DFT results

We ran r2SCAN meta-GGA on trigonal barium disilicide (space group P3̄m1) (under biaxial strain of +1.5% in the (101̄0) plane, other dimensions fixed) and found that its DOS within ~0.2 eV of EF is 0.264 states/eV per atom, its mean Fermi speed is 5.554 10⁵ m/s, its strain energy is 4.133 meV/atom and its mean in-plane normal stress in the tension-positive convention is 1.775 GPa.
When Hf3ZrO8 (space group P-4m2) (-0.75% biaxial strain in the (100) plane) is calculated with PBE0-1/3, the calculated band gap is 7.58 eV.
We ran DFT (PBEsol) on FeRh₃Al₂ (space group P4/mmm) and found that its DOS within ~0.4 eV of EF is 0.518 states/eV per atom, its spin polarization near EF is -52.09 % and its largest local magnetic moment (spin contribution) is 3.190 μ_B.
When dolomite-type SrMgC₂O₆ (under biaxial strain of +2% in the (0001) plane, other dimensions fixed) is calculated with r2SCAN meta-GGA, the static dielectric constant is 9.1.
When ordered PtSe₀.₂₅S₀.₇₅ (space group I4̄2m) is calculated with PET-MAD-S 1.6 (machine-learned potential), the bulk modulus is 122 GPa.
We ran DFT (PBEsol) on CsYIn₂BrCl₅ (space group P1) and found that its atomic volume is 34.8 Å³ per atom.
We ran HISS on PtPdSe₄ (space group C2/m) (-1.5% (100) biaxial strain) and found that its calculated band gap is 0.00 eV.
When IrPt₄ (space group I4/m) (under uniaxial strain of +2% in the [110] direction) is calculated with DFT (PBEsol), the atomic volume is 14.9 Å³ per atom.
When Mg₃Zr₂ (space group R3̄m) (+1% (0001) biaxial strain) is calculated with rVV10, the DOS within ~0.2 eV of EF is 0.751 states/eV per atom, the strain energy is 1.622 meV/atom and the mean in-plane normal stress in the tension-positive convention is 1.156 GPa.
When AlBNP (space group Pmc21) is calculated with r2SCAN meta-GGA, the a is 3.224 Å, the lattice constant b is 5.713 Å, the c lattice constant is 5.020 Å, the crystallographic density Dx is 2.974 g/cm3, the mean distance to the closest neighbouring atom is 1.778 Å and the d_min(P–first shell) is 2.021 Å.
When ZrGe₅Ta₂C₂ (space group I4/mmm) is calculated with DFT (PBEsol), the formation energy from the elements is 0.73 eV/atom.
We ran DD-RSH-CAM on KNa2PO4 (space group I-42m) (on the lattice of KNa2AsO4) and found that its calculated band gap is 8.68 eV.
When BaAsO3 (space group R3m) is calculated with r2SCAN meta-GGA (remark: doubtful: two programs disagree under PBEsol), the calculated band gap is 2.02 eV.
We ran DFT-LDA on WAs₂ (tungsten diarsenide) (space group C2/m) (under uniaxial strain of +3% in the [010] direction) and found that its DOS within ~0.2 eV of EF is 0.441 states/eV per atom.
We ran PET-MAD-S 1.6 (machine-learned potential) on SrAlGaGe2 (space group I-4m2) (remark: doubtful: it relaxed to a cell whose proportions differ from the given one's by over 8%) and found that its Hill-averaged shear modulus GH is 11.62 GPa, its E_VRH is 32.27 GPa, its stiffness matrix element C11 is 85.05 GPa, its stiffness matrix element C12 is 35.04 GPa, its stiffness matrix element C13 is 35.37 GPa and its stiffness matrix element C33 is 58.29 GPa.
When B₃NP₂ (space group Imm2) (under uniaxial strain of +1.5% in the [010] direction) is calculated with DFT (PBEsol), the atomic volume is 9.6 Å³ per atom.
We ran DFT (PBEsol) on NiCoGa₂ (space group P4/mmm) and found that its minimum optical phonon frequency ω_min at the Γ point (imaginary modes negative) is 140.6 cm⁻¹.
When AlLaSn (space group P4/nmm) is calculated with HSE06 hybrid DFT, the calculated band gap is 0.00 eV.
When MgHg₂ZnTe₄ (space group R3m) is calculated with DFT-LDA, the formation energy from the elements is -0.36 eV/atom.
We ran MACE-MPA-0 (machine-learned potential) on Fe₂Pd₄CuPt (space group Cmmm) and found that its atomic volume is 14.4 Å³ per atom.
When TiGeO4 (space group I-4m2) is calculated with r2SCAN meta-GGA, the formation energy from the elements is -2.56 eV/atom.
We ran DFT (PBEsol) on LaSc₂InN₄ (space group I4/mmm) (with the lattice vectors of YSc₂InN₄) and found that its DOS within ~0.2 eV of EF is 0.225 states/eV per atom.
When gamma'-molybdenum monocarbide (space group P6₃/mmc) is calculated with PET-OMat-S (machine-learned potential), the atomic volume is 10.4 Å³ per atom.
We ran DFT (PBEsol) on NbS (niobium monosulfide) (space group Pnma) (with the lattice vectors of VS) and found that its mean distance to the closest neighbouring atom is 2.348 Å and its mean bond length between the Nb site and its 6 nearest neighbours is 2.382 Å.
We ran r2SCAN+SOC on Y3AsBi2 (space group P-3m1) and found that its atomic volume is 29.0 Å³ per atom.
When Ti₂CuPb (space group P4/mmm) is calculated with r2SCAN meta-GGA (remark: without LO-TO splitting), the highest optical phonon frequency at Γ is 286 cm⁻¹.
When KMgRhCl₆ (space group P312) is calculated with N12-SX, the calculated band gap is 3.69 eV.
We ran r2SCAN+D3(BJ) on VSe₂ (vanadium diselenide) (space group R3m) (P = 4 GPa) (remark: without LO-TO splitting) and found that its highest optical phonon frequency at Γ is 364 cm⁻¹.
When La2Tl2SSe3 (space group P3m1) (on the lattice of Y2Tl2SSe3) is calculated with vdW-DF, the calculated band gap is 1.53 eV.
We ran PET-OMat-S (machine-learned potential) on ordered In₀.₅Al₀.₅Sb (space group P3m1) (-2.25% (0001) biaxial strain) and found that its mean κ_lat (T = 300 K) is 9.739 W m⁻¹ K⁻¹, its κph(300 K) perpendicular to the c axis is 10.14 W m⁻¹ K⁻¹, its c-axis lattice thermal conductivity at room temperature is 8.942 W m⁻¹ K⁻¹ and its directionally averaged lattice thermal conductivity at room temperature without isotope scattering is 9.800 W m⁻¹ K⁻¹.
We ran r2SCAN meta-GGA on Zr₃BC₃ (space group P4/mmm) and found that its atomic volume is 12.4 Å³ per atom.
When GeSi₅ (space group Imm2) (ε = +3% along [001], all other strain components zero) is calculated with sX-LDA, the calculated lowest direct band-gap energy E_dir is 1.384 eV.